Simulation summary

When Zr2B3 [Cmcm] (-1% [001] uniaxial strain) is calculated with HISS, the density of states N(E) averaged over approximately EF ± 0.2 eV is 0.240 states/eV per atom, the energy difference ΔE with respect to the unstrained lattice is 1.987 meV/atom and the uniaxial stress σ (positive in tension) is -5.487 GPa.